First-principles data

Q: What does r2SCAN give for trigonal ZrTi2N3 [P-3m1, #164]?
A: The formation energy per atom is -1.90 eV/atom.

Q: What does PBE give for CuAl2-type Ta2Ni (remark: doubtful: it includes the strain energy of another functional's geometry)?
A: The formation energy per atom is -0.22 eV/atom.

Q: What does PBEsol give for 8H-silicon carbide [P63mc, #186] (started as P63mc (form 1))?
A: The formation energy per atom is -0.27 eV/atom.
In the lab, SiC (β, cubic, F-43m) shows a formation enthalpy of -65.3 kJ/mol (298 K).

Q: What does r2SCAN give for cubic AuIn2 [Fm-3m, #225]?
A: The formation energy per atom is -0.31 eV/atom.
Experiment gives it a formation enthalpy of -18 kcal/mol (298.15 K).